Computed values

Within DFT-PBEsol, alpha-Fe(111) surface (4.0 Å film) is found to have an electronic density of states near the Fermi level (within about 0.2 eV) of 1.174 states/eV per atom, a spin polarization P close to the Fermi level of -8.54 % and a largest single-site spin moment (m<sub>max</sub>) of 2.821 μ_B.
A (10-10) film of AlN (about 14 Å thick, with Sc for the outermost Al) was studied in DFT-PBE, where its EA equals 1.9 eV.